1. GaN, antisite Ga on the N sublattice (Ga<sub>N</sub>), charge 0, spin 1, about C3v symmetry, nucleus: Ga with 3 N at 1.92 to 1.94 Å and 1 Ga at 2.30 Å, 2.3 Å from the atom with the most spin, mean of 3 alike: DD-PBE0 on HSE06 geometries (remark: the isotropic part lacks core polarization) isotropic hf interaction constant a of ⁶⁹Ga 251 MHz, axial hyperfine coupling constant b of ⁶⁹Ga (with A∥ = a + 2b) 34.3 MHz